Computed values

compound; symmetry; system; expt.; theory; result
antifluorite Mg₂Sn; Fm3̄m; -; band gap = 0.35 eV (antifluorite); revPBE; calculated energy band gap 0.0 eV
YVSi₂ (yttrium vanadium silicide); Pmc2₁; (010)-oriented surface, 10.7 Å film; -; DFT (LDA); vacuum work function 3.0 eV
Na₃BiO₄ (sodium bismuth oxide); P2/c; -; -; DFT-PBE; mean separation ⟨d⟩ between bismuth and its 6 closest neighbors 2.176 Å
Fe₂SbAsS₂; P1̄; -; -; WC; calculated energy band gap 0.6 eV